First-principles data

monoclinic Co2Fe8Si [C2/m], (100) slab, 13.7 Å thick film; DFT-PBEsol; net spin moment 1.97 μB per atom
Co2Fe3Mn2, (110)-oriented film, slab thickness of about 11 Å, indexed in the ordered cell, Co atoms nearest the surface replaced with Pt; hybrid DFT (HSE06); net spin moment 2.67 μB per atom
CsCl-type CuGd, (110) slab, 7.3 Å thick film; DFT (r2SCAN); net spin moment 3.83 μB per atom
monoclinic NdO8Sc3 [Cm]; PBEsol+U; net spin moment 0.25 μB per atom
Sr2IrCuO6 [I4/m], (100) surface, 5.3 Å film; DFT (LDA) (remark: not the ground state); net spin moment 0.00 μB per atom
IrFe4Ru4 [I4/mmm]; DFT-PBEsol; net spin moment 0.57 μB per atom
perovskite CrInO3, (001) slab, 10.3 Å thick film; DFT-PBEsol (remark: not the ground state; doubtful: the k-mesh, or the interpolation on it, may be too coarse); net spin moment 0.60 μB per atom
tetragonal FeMn4Ti5 [P4/mmm]; DFT (r2SCAN) (remark: doubtful); net spin moment 0.41 μB per atom
tetragonal BCrMgY2 [P4/mmm]; SCAN+rVV10; net spin moment 0.55 μB per atom
Hf2MnRh [Fm-3m], (110) surface, 11.2 Å film; DFT (r2SCAN); net spin moment 0.29 μB per atom
orthorhombic Al2CoPdPt5 [Fmm2]; SOGGA; net spin moment 0.23 μB per atom
CsNiI3 [P63/mmc]; r²SCAN+rVV10 (remark: not the ground state); net spin moment 0.40 μB per atom
monoclinic MnS4Sn [P2/m]; DFT (LDA); net spin moment 0.47 μB per atom
FePt2, (10-10)-oriented film, about 13 Å thick, with ruthenium in place of the outermost iron; DFT-PBEsol; net spin moment 0.80 μB per atom
tetragonal Co5Ga4Mn [P4/mmm], (110) slab, 6.0 Å thick film; DFT-PBEsol; net spin moment 0.45 μB per atom
trigonal Co2MoRh [P3m1], (11-20) slab, 6.6 Å thick film; DFT (r2SCAN); net spin moment 0.97 μB per atom
CoNi2Cu2 [C2]; DFT (r2SCAN); net spin moment 0.58 μB per atom
MnNi5 [Cmmm]; DFT-PBEsol; net spin moment 0.99 μB per atom
orthorhombic AlGaMn [Amm2]; DFT-PBEsol; net spin moment 0.41 μB per atom
ScZrRuFe [F-43m], (110) surface, 11.1 Å film; hybrid DFT (HSE06); net spin moment 0.44 μB per atom
inverse Heusler CoMn2Si; DFT-PBEsol; net spin moment 0.75 μB per atom
L12 CrPt3, (311) slab, 7.0 Å thick film; DFT-PBEsol; net spin moment 0.69 μB per atom
orthorhombic Ni5Si [Pmmn], (010) slab, 10.9 Å thick film; WC; net spin moment 0.20 μB per atom
Co2Ag [P-3m1], (10-11) surface, 6.7 Å film; DFT (r2SCAN); net spin moment 1.25 μB per atom
trigonal Cd2EuSb2 [P-3m1], (0001) slab, 14.9 Å thick film; DFT-PBEsol; net spin moment 1.40 μB per atom
Fe8N [I4/mmm]; HISS; net spin moment 2.49 μB per atom [lab value: saturation moment per atom = 2.49 μB (α″, at unit-cell volume 205.8 A3)]
tetragonal Si2VZr2 [P4/mbm], (100) slab, 13.3 Å thick film; DFT-PBEsol; net spin moment 0.20 μB per atom
orthorhombic BaCoO3 [Cmcm], (100) slab, 5.7 Å thick film; vdW-DF-C09; net spin moment 0.40 μB per atom
hexagonal RhRu2Sn3U3 [P-6]; DFT (LDA); net spin moment 0.50 μB per atom
Cr2Ag2SbS6 [C2/m], (010) surface, 5.4 Å film; DFT (r2SCAN); net spin moment 0.45 μB per atom
GeNi5, (100)-oriented film, film thickness ~11 Å; DFT (r2SCAN); net spin moment 0.35 μB per atom
orthorhombic Co2Fe3Mn [Cmmm]; SOGGA; net spin moment 2.22 μB per atom